First-principles data

When the (0 1 0) ZrAuAl₂ surface (Cmcm) (15.3 Å film) is calculated with rMS-RPBEl (remark: doubtful: it includes the strain energy of another functional's geometry), the surface energy is 1.63 J/m2.
When the (1 0 0) MgAg₈In₂ surface (C2/m) (14.3 Å film) is calculated with SevenNet-0 (machine-learned potential), the surface energy is 0.60 J/m2.
When the (10-10) surface of HfRhGe (P-62m) (22.7 Å film) is calculated with r2SCAN, the surface energy is 2.38 J/m2.
When the (0 0 1) ScAgTe₂ surface (P-42₁m) (9.1 Å film) is calculated with PBEsol, the surface energy is 0.30 J/m2.
When the (1 1 1) Sc₆Sn₂O surface (Fm-3m) (15.3 Å film) is calculated with LDA (remark: doubtful: it includes the strain energy of another functional's geometry), the surface energy is 1.46 J/m2.
We ran HSEsol on the (0001) MnPt₃ surface (P6₃/mmc) (9.0 Å film) (remark: doubtful: it includes the strain energy of another functional's geometry) and found that its surface energy is 1.80 J/m2.
When the (10-10) surface of Pt3Pd2Cu (P-3m1) (9.4 Å film) is calculated with EAM (force field), the surface energy is 2.28 J/m2.
We ran r2SCAN on the (0 1 0) scandium(III) selenide surface (P2₁/m) (7.6 Å film) and found that its surface energy is 0.67 J/m2.
We ran PBEsol on the (1 1 0) ScZrRu₂ surface (Fm-3m) (9.0 Å film) and found that its surface energy is 2.38 J/m2.
When the (1 1 0) ordered InP₀.₅Sb₀.₅ surface (Amm2) (9.1 Å film) is calculated with LDA (remark: doubtful: it includes the strain energy of another functional's geometry), the surface energy is 0.45 J/m2.
We ran r²SCAN+rVV10 on the (0 1 0) CoZnSn surface (Ama2) (8.1 Å film) (remark: doubtful: the cells may be in different spin or electronic states, so their differences needn't come from the stated change) and found that its surface energy is 1.26 J/m2.
We ran r2SCAN on the (10-10) ScPdGa surface (P-62m) (12.6 Å film) and found that its surface energy is 1.70 J/m2.
We ran PET-MAD-S 1.6 (machine-learned potential) on the (0 1 0) Cd₃S₂Se surface (Cc) (10.9 Å film) and found that its surface energy is 0.38 J/m2.
When the (1 1 0) ordered Ta₀.₆Nb₀.₄W surface (P2/m) (9.5 Å film) is calculated with HSE06 (remark: doubtful: it includes the strain energy of another functional's geometry), the surface energy is 3.44 J/m2.
We ran PBEsol on the (10-10) surface of CoCuSn2 (P-3m1) (6.9 Å film) and found that its surface energy is 1.22 J/m2.
When the (1 0 0) YFe₂BSi surface (I4mm) (5.6 Å film) is calculated with HSE06 (remark: doubtful: it includes the strain energy of another functional's geometry), the surface energy is 1.88 J/m2.